The neutral nitrogen vacancy (VN) (next to 3 Nb and 3 W) in WNb2CN2 (P3m1, trigonal) (vs. pure elements, 24 atoms/cell) was studied in PET-MAD-S 1.6 (machine-learned potential), where its defect formation enthalpy ΔH<sub>f</sub> equals 2.83 eV.

Within PBE+D3(BJ), Sn<sub>Se</sub><sup>0</sup> in SnSSe (No. 74) (24-atom cell, from the pure elements) is found to have a defect formation enthalpy ΔH<sub>f</sub> of 0.75 eV.

Within optB88-vdW, Vac<sub>P</sub><sup>0</sup> in tungsten monophosphide (WP) (No. 187) (36-atom cell, W-rich) (remark: doubtful: it includes the strain energy of another functional's geometry) is found to have a defect formation enthalpy ΔH<sub>f</sub> of 1.64 eV.

Within PET-OMat-S (machine-learned potential), Vac<sub>Co</sub><sup>0</sup> in CoNiSi<sub>4</sub> (No. 166) (24-atom cell, from the pure elements) is found to have a defect formation enthalpy ΔH<sub>f</sub> of 2.97 eV.

A neutral Ag vacancy in hexagonal Ag2O (P-3m1) (27-atom cell, O-rich) was studied in PBE, where its defect formation enthalpy ΔH<sub>f</sub> equals 1.23 eV.

Within PET-OMat-S (machine-learned potential), Vac<sub>Si</sub><sup>0</sup> in HfSiC<sub>2</sub> (No. 160) (28-atom cell, from the pure elements) is found to have a defect formation enthalpy ΔH<sub>f</sub> of 5.76 eV.

Within SevenNet-l3i5+D3(BJ) (machine-learned potential), Ge<sub>Zr</sub><sup>0</sup> (site 2 of 2) in Zr<sub>2</sub>GeSiO<sub>8</sub> (No. 82) (24-atom cell, from the pure elements) is found to have a defect formation enthalpy ΔH<sub>f</sub> of 7.95 eV.

Within PBE, Vac<sub>Te</sub><sup>0</sup> (next to 4 Zn) in MgZnTe<sub>2</sub> (No. 156) (32-atom cell, from the pure elements) is found to have a defect formation enthalpy ΔH<sub>f</sub> of 2.79 eV.

A neutral O vacancy (site 8 of 8) in Zn3Al2SnO8 (Cm) (28-atom cell, from the pure elements) was studied in r²SCAN+D3(BJ)-ATM (remark: doubtful: it includes the strain energy of another functional's geometry), where its defect formation enthalpy ΔH<sub>f</sub> equals 4.50 eV.

In<sub>Mn</sub><sup>0</sup> in InMnO<sub>3</sub> (No. 194) (30-atom cell, from the pure elements) was studied in PBEsol (remark: not the ground state), where its defect formation enthalpy ΔH<sub>f</sub> equals 0.84 eV.

Vac<sub>Ga</sub><sup>0</sup> in β-gallium monoselenide (No. 194) (32-atom cell, Se-rich) was studied in PBE+D3(BJ), where its defect formation enthalpy ΔH<sub>f</sub> equals 1.35 eV.

A neutral Si vacancy (site 4 of 4) in Ir2PtNiSi4 (Pm) (32-atom cell, from the pure elements) was studied in PET-OMat-S (machine-learned potential), where its defect formation enthalpy ΔH<sub>f</sub> equals 2.79 eV.